{"formula": "BaPt2Au3", "sg": "P6/mmm", "xc": "r2SCAN", "elastic constant C44 [GPa]": 53.10, "Poisson's ratio (Hill average)": 0.340, "longitudinal speed of sound in a polycrystal [km/s]": 3.458, "transverse speed of sound in a polycrystal [km/s]": 1.701, "elastic Debye temperature [K]": 206.2}
{"formula": "BaCuBi", "sg": "I4_1md", "xc": "MACE-MPA-0 (machine-learned potential)", "elastic constant C44 [GPa]": 20.55, "Poisson's ratio (Hill average)": 0.250, "longitudinal speed of sound in a polycrystal [km/s]": 2.896, "transverse speed of sound in a polycrystal [km/s]": 1.673, "elastic Debye temperature [K]": 175.0}
{"formula": "CaPdO3", "sg": "P6322", "xc": "SevenNet-0 (machine-learned potential)", "elastic constant C44 [GPa]": 38.47, "Poisson's ratio (Hill average)": 0.339, "longitudinal speed of sound in a polycrystal [km/s]": 5.406, "transverse speed of sound in a polycrystal [km/s]": 2.671, "elastic Debye temperature [K]": 371.2}
{"formula": "chalcopyrite AgInS2", "xc": "r2SCAN", "elastic constant C44 [GPa]": 21.04, "Poisson's ratio (Hill average)": 0.384, "longitudinal speed of sound in a polycrystal [km/s]": 4.045, "transverse speed of sound in a polycrystal [km/s]": 1.758, "elastic Debye temperature [K]": 203.3, "expt.": "Debye temperature 201 K (chalcopyrite)"}
{"formula": "Mg4GaSn", "sg": "P4/mmm", "xc": "SevenNet-l3i5 (machine-learned potential)", "elastic constant C44 [GPa]": 18.04, "Poisson's ratio (Hill average)": 0.343, "longitudinal speed of sound in a polycrystal [km/s]": 4.512, "transverse speed of sound in a polycrystal [km/s]": 2.205, "elastic Debye temperature [K]": 253.4}
{"formula": "Pd3Ni7", "sg": "P-6m2", "xc": "PET-OMat-S (machine-learned potential)", "elastic constant C44 [GPa]": 39.02, "Poisson's ratio (Hill average)": 0.364}
{"formula": "Fr4K2I5Cl", "sg": "P-3m1", "xc": "PET-MAD-S 1.6 (machine-learned potential)", "elastic constant C44 [GPa]": 7.47, "highest zone-centre vibration of the computed cell [cm⁻¹]": 128.0, "energy of mixing from Fr2KI3 and Fr2KCl3 in the P-3m1 structure [meV/atom]": 8.017, "Poisson's ratio (Hill average)": 0.297, "longitudinal speed of sound in a polycrystal [km/s]": 1.935, "transverse speed of sound in a polycrystal [km/s]": 1.040}
{"formula": "BaAu3Si", "sg": "P4/nmm", "xc": "PET-MAD-S 1.6 (machine-learned potential)", "elastic constant C44 [GPa]": 30.80, "highest zone-centre vibration of the computed cell [cm⁻¹]": 325.3, "Poisson's ratio (Hill average)": 0.341, "longitudinal speed of sound in a polycrystal [km/s]": 3.101, "transverse speed of sound in a polycrystal [km/s]": 1.524, "elastic Debye temperature [K]": 179.5}
{"formula": "CoNi2Cu2", "sg": "P-3m1", "xc": "EAM (force field)", "elastic constant C44 [GPa]": 49.85, "Poisson's ratio (Hill average)": 0.308, "longitudinal speed of sound in a polycrystal [km/s]": 5.147, "transverse speed of sound in a polycrystal [km/s]": 2.712, "elastic Debye temperature [K]": 401.2}
{"formula": "SbAsP6", "sg": "R3", "xc": "PET-OMat-S (machine-learned potential)", "elastic constant C44 [GPa]": 32.82, "highest zone-centre vibration of the computed cell [cm⁻¹]": 384.6, "energy of mixing from AsP3 and SbP3 in the R3 structure [meV/atom]": 6.433, "Poisson's ratio (Hill average)": 0.231, "longitudinal speed of sound in a polycrystal [km/s]": 4.025, "transverse speed of sound in a polycrystal [km/s]": 2.380}
{"formula": "TiCo4Ge6", "sg": "I-42m", "xc": "MACE-MPA-0 (machine-learned potential)", "elastic constant C44 [GPa]": 60.48, "Poisson's ratio (Hill average)": 0.325, "longitudinal speed of sound in a polycrystal [km/s]": 5.595, "transverse speed of sound in a polycrystal [km/s]": 2.847, "elastic Debye temperature [K]": 389.4}
{"formula": "Rb2LiTiCl6", "sg": "P-3m1", "xc": "PBEsol", "elastic constant C44 [GPa]": 0.84, "largest spin moment on one atom [μB]": 0.821, "Poisson's ratio (Hill average)": 0.362}